zinc-blende AlAs (F-43m), Gd on Al's site
functional: HSE
remark: this charge state isn't settled
distance from the Gd atom to its nearest neighbour, As (charge +1): 2.74 Å
displacement of the Gd atom from the lattice site (charge +1): 0.63 Å
distance from the Gd atom to its nearest neighbour, As (charge 0): 2.71 Å
displacement of the Gd atom from the lattice site (charge 0): 0.19 Å